the reaction CCCHCHCC* → CCHCHCC* + C* on Ir(100) was studied in rev-vdW-DF2 (remark: not checked against measurements), where its ΔE of reaction with adsorbates at infinite separation equals 0.00 eV.